crystal; symmetry; system; theory; remark; result
gaseous Cu(OH)(iPr-amd); -; name: (N,N'-diisopropylacetamidinato)(hydroxo)copper; PBE0-D3(BJ)//ωB97X-D3(BJ); not checked against measurements; "VIE 7.36 eV; adiabatic IP 7.13 eV; VDE of the rearranged anion 2.78 eV"
diamond cubic silicon; Fd3̄m; nearest-neighbor Pt_Si–In_Si pair, charge 0, spin 1/2, about Cs symmetry, nucleus: Si with 4 Si at 2.35 to 2.36 Å, 3.76 Å from the atom with the most spin, mean of 2 alike; r²SCAN on HSE06 geometries; the isotropic part lacks core polarization; "Fermi-contact hyperfine coupling a for silicon-29 -21.5 MHz; ²⁹Si anisotropic hyperfine parameter b (with A∥ = a + 2b) -3.75 MHz"
a shorted capacitor of tetragonal (P4mm) PbZr0.5Ti0.5O3 (001) between Ir(001) electrodes; -; 16 cation planes thick, ending in (Zr,Ti)O2 below and PbO above, ordered alloy, fcc Ir strained to fit the film, abrupt single-domain model, polarized away from the top interface, planes counted from the interface that the polarization points away from; r²SCAN+rVV10; not checked against measurements; "out-of-plane polar cation–anion displacement in cation layer 13 0.41 Å; out-of-plane polar cation–anion displacement in cation layer 14 0.31 Å; out-of-plane polar cation–anion displacement in cation layer 15 0.37 Å; out-of-plane polar cation–anion displacement in cation layer 16 0.37 Å"
hafnia; Pca2₁; nearest-neighbor Oᵢ–Zr_Hf pair, q = +1, S = 1/2, approximately C1 symmetry; HSE06 hybrid DFT; "this charge is never the stable one; the electron may be partly the host's own"; "net unpaired spin on all hafnium atoms combined -0.01 electrons; net unpaired spin on all oxygen atoms combined 1.01 electrons; net unpaired spin on all zirconium atoms combined -0.01 electrons"
bare monoclinic ZrO2(-111); -; ordered monolayer of the alcohol C4H10O (R-OH → RO* + H*, R = butyl, H* on a surface anion), 4.51 molecules per nm², 2 per cell; rev-vdW-DF2; "this kind of calculation missed its lab check; such changes were mostly too negative; protons moved, so the layer isn't quite the equation's product"; WF shift vs. uncoated substrate (flat-band vacuum-level step) -1.47 eV
P-4m2 Si₃Ge with 3.8×10²⁰ Te atoms/cm³ occupying 3.12% of the Ge positions; -; non-SOC calculation, ordered alloy host at its undoped r2SCAN lattice constants, periodic neutral impurity array; r2SCAN meta-GGA; "not checked against measurements; the mass is rough, as the band is strongly mixed"; doped-to-undoped band velocity ratio at the Fermi surface, corrected for supercell band folding 0.97
α-aluminum oxide; R3̄c; Nᵢ, net magnetization 0 μB (q = +3), 1 μB (q = +2); HISS; "the same atoms are lower as another defect; such values missed their lab check"; "Franck–Condon relaxation energy in charge state +3 after a vertical transition from charge state +2 2.77 eV; mean number of phonons emitted (Huang–Rhys factor) on relaxing in charge state +3 from the charge +2 geometry 32; effective harmonic phonon energy of the q = +3 potential energy curve in the +3/+2 configuration coordinate diagram 83 meV; Franck–Condon relaxation energy in charge state +2 after a vertical transition from charge state +3 6.44 eV; mean number of phonons emitted (Huang–Rhys factor) on relaxing in charge state +2 from the charge +3 geometry 130; effective harmonic phonon energy of the q = +2 potential energy curve in the +3/+2 configuration coordinate diagram 49 meV"
iridium monosilicide; Pnma; vacancy-mediated Rh diffusion, starting pair Rh_Si–V_Si, lowest pair with Rh at Ir's site, cell axes with b < a < c; PBEsol on r²SCAN geometries; "the same calculation in r2SCAN missed its lab check; an upper bound"; activation energy for diffusion with a frozen-in vacancy concentration 0.34 eV
beta-gallium(III) oxide; -; nearest-neighbor Hᵢ–N_O pair, at the O site with 3 Ga neighbors (average distance 1.91 Å), spin moment 1 μB in the +3 charge state and 0 μB in the +2 charge state, with the +2 charge state in a metastable structure; DD-r²SCAN; the pair isn't bound at some charges; "transition level ε(+3/+2) measured from the VBM 2.68 eV; transition level ε(+3/+2) measured down from the CBM 2.86 eV"
splitting of adsorbed CH₃CH(CH₂)CH₃ into adsorbed CH₃C(CH₂)CH₃ and one hydrogen adatom on Al-terminated Al₃Ta(110) with aluminum predeposited at an areal density of 17.2 atoms/nm²; -; slab cell with a surface area of 1.4 nm²; rev-vdW-DF2; "this method missed its lab check on clean surfaces' barriers; the surface itself rearranges"; transition-state energy relative to the adsorbed reactant 1.06 eV
gas-phase abstraction Ru(PhEt)(chd) + F → Ru(cyclo[CH2CHCHCHCHCH])(PhEt) + HF; -; PhEt: ethylbenzene, chd: 1,3-cyclohexadiene; transition-state theory with Eckart tunneling on PBE0-D3(BJ)//ωB97X-D3(BJ); "not checked against measurements; in ωB97M-V at 300 °C it's limited by collisions, so only an upper bound; overstated, as the saddle lies below the reactants"; "common logarithm of the high-pressure limiting rate coefficient in cm³ molecule⁻¹ s⁻¹ at 100 °C -9.3; common logarithm of the high-pressure limiting rate coefficient in cm³ molecule⁻¹ s⁻¹ at 200 °C -9.2; common logarithm of the high-pressure limiting rate coefficient in cm³ molecule⁻¹ s⁻¹ at 300 °C -9.2; common logarithm of the high-pressure limiting rate coefficient in cm³ molecule⁻¹ s⁻¹ at 400 °C -9.2"
otherwise H-terminated diamond(001)-(2×1) surface; -; reaction H(g) + SiH2Cl* → SiH2* + HCl(g) (abstraction by a radical) at a surface C atom, adjacent C-H group, surface supercell of 1.01 nm²; r²SCAN+rVV10; this method missed its lab check on barriers; "ΔE‡ (from the adsorbed state) 0.57 eV; E_TS − E(separated reactants) 0.48 eV; reverse barrier height with respect to the products in their adsorbed state 0.37 eV; overall energy barrier including desorption (largest rise from any state to a later one) 0.57 eV"
amorphous 10:1:1 indium-gallium-zinc oxide; -; "O atom (bonded to 3 In; 3.97 Å from the defect) at interstitial H (charge -1; as a hydroxyl; nearest metals In at 2.6 Å, In at 2.6 Å, In at 2.7 Å, In at 2.8 Å and In at 3.1 Å)"; r2SCAN meta-GGA; "such values missed their lab check; a learned potential made the glass; it may ionize in a larger cell; metals trap two of the electrons, and in HSE06 such forms are almost never as stable as charge +1"; "electric quadrupole coupling constant C_Q of the O-17 nucleus 5.26 MHz; electric field gradient asymmetry parameter 0.67"
zinc-blende InP; F-43m; As on In's site, charge +1, 1 unpaired electron, no free-carrier scattering, 1e20 defects/cm³; HSE06 (partly with r²SCAN force constants) + T-matrix and Boltzmann transport; "the same calculation in r2SCAN missed its lab check on dopants that give free carriers; the defect's scattering is probably a little low; leaves out scattering by the defect's spin or reorientation; from a small supercell, whose images affect the defect strongly"; "thermal conductivity (lattice part, 200 K) 27.1 W/mK; thermal conductivity (lattice part, 400 K) 16.5 W/mK; thermal conductivity (lattice part, 600 K) 12.1 W/mK"
amorphous In-Ga-Zn oxide (In:Ga:Zn = 2:1:1); -; "O atom (neighbours Ga at 1.90 Å (which has 4 O), In at 2.11 Å (5 O), In at 2.21 Å (6 O), Zn at 2.25 Å (5 O); 3.72 Å from the defect) at an O vacancy (charge 0; the missing O was bonded to 2 In, 1 Ga and 1 Zn; nearest metals Ga at 2.2 Å, Zn at 2.2 Å, In at 2.3 Å, In at 2.6 Å and In at 3.0 Å), 1 eV broadening, energy scale calibrated to ZnO's measured peak"; r²SCAN with a full core hole; "not checked against measurements; a learned potential made the glass; includes a lasting rearrangement of the glass"; "peak absorption cross section at the oxygen K edge (1st peak out of 3) 1.00 Mb; O K-edge absorption cross section at the 2nd of 3 peaks 0.88 Mb; peak absorption cross section σ_peak at the oxygen K edge (3rd peak out of 3) 0.46 Mb"
atomic I coadsorbed with a pre-existing CO adlayer (3.0 nm⁻²) on Si-terminated Mo₃Si(110); -; slab cell with a surface area of 1.35 nm²; RPBE//rev-vdW-DF2; the same calculation in rev-vdW-DF2 missed its lab check on clean surfaces; "adsorption energy E_ads (negative = bound) -2.04 eV; E_ads − E_ads(clean surface), positive if weaker -0.01 eV"